Computed values

DFT-PBEsol gives Co4Cu3Al7 [#156] (uniaxial strain ε = +1.6% along [11-20]) an electronic DOS in a window of about ±0.4 eV centered on the Fermi energy of 0.659 states/eV per atom, a DOS spin polarization near EF of -31.10 % and a maximum local spin moment of 1.079 μB.
DFT-PBEsol predicts that Li7TiO6 [#146] has an electronic DOS in a window of about ±0.4 eV centered on the Fermi energy of 0.371 states/eV per atom.
DFT-PBE predicts that MoCoAl10 [#148] (uniaxial strain ε = -1% along [1-100]) has an electronic DOS in a window of about ±0.4 eV centered on the Fermi energy of 0.452 states/eV per atom.
DFT (LDA) predicts that W2TiMoSe8 [#25] has an electronic DOS in a window of about ±0.4 eV centered on the Fermi energy of 0.317 states/eV per atom.